Computed values

r²SCAN predicts that interstitial B at the coincidence interface of Si-terminated CoSi2(111) with Ru(0001) (one solute atom per 0.86 nm², matched at 7:13 surface cells, rotated by 5.2°, Ru strained by 2% and 2%) (remark: not checked against measurements; an idealized interface, with no sites tried inside the Ru; it's nearly two separate defects in one place; on the faces it's nearly two separate defects; the conductor would break within itself first) has a free-surface segregation energy from its most stable form, which pushes one Co off its site into an interstice, in bulk CoSi2 (negative if bound) (solute on the Ru fracture surface) of -1.23 eV. r²SCAN predicts that F_i at the Σ3 (112)[1-10] symmetric tilt GB of fluorite-structured CoSi<sub>2</sub> (area per solute atom of 1.04 nm²) (remark: not checked against measurements; the fracture surfaces are metastable) has a free-surface segregation energy from its most stable form, which pushes one Co off its site into an interstice, in bulk CoSi2 (negative if bound) (solute at its most stable site on either fracture surface) of -3.75 eV.